1. CrZr$_{2}$O$_{6}$ (space group P$\bar{1}$): r2SCAN+U, harmonic softest zone-centre optic mode frequency (r²SCAN+U, negative when imaginary) 74 1/cm, max. phonon frequency at q = 0 (r2SCAN+U, without NAC) 776 1/cm, lowest phonon frequency at cell-doubling wave vectors (r2SCAN+U, negative if imaginary) -35 1/cm, lowest phonon frequency ω$_{min}$ in r2SCAN+U (negative if imaginary, otherwise set to 0) -35 1/cm, maximum phonon frequency (r2SCAN+U) 797 1/cm
2. B3 beryllium telluride, temperature: 300: HSE06 κ$_{L}$ along the highest-κ$_{L}$ direction (BTE, HSE06, 300 K) 87.10 W m-1 K-1, mean phonon thermal conductivity κ$_{ph}$ at 300 K for isotopically pure material (Boltzmann transport, HSE06) 189.05 W m-1 K-1, HSE06-BTE ratio of four-phonon to total scattering for heat-conducting modes at T = 300 K 10.4 %, phonon mean free path at 50% cumulative lattice thermal conductivity at 300 K (BTE, HSE06) 185.9 nm, lattice thermal conductivity along the a axis at 300 K from the Boltzmann transport equation with HSE06 87.10 W m-1 K-1, κ$_{lat}$ along the b axis at 300 K from the phonon Boltzmann equation in HSE06 87.10 W m-1 K-1